Computed values

Formula	Symmetry	Method	Electronic permittivity	Refractive index	Birefringence	Reflectance below the gap	Electronic polarisability [Å³ per formula unit]
Ag5Ni2F12	No. 12	DFT-HSE06	3.59	1.90	0.333	0.096	29.1